We ran r2SCAN on O interstitial near the amorphous ZrO2/amorphous Al2O3 interface (1.2 Å from interface 2 inside amorphous Al2O3, coordinated by 1 Al + 1 O + 1 Zr in the 0 charge state and by 2 Al + 1 Zr in the -2 state) (remark: one site in one model; the defect moves or rebonds away from this site; not converged with the cell's size; its depth differs with its charge; the same calculation in HSE06 missed its lab check) and found that its transition level above valence band of amorphous ZrO2 (0/-2) is 1.38 eV.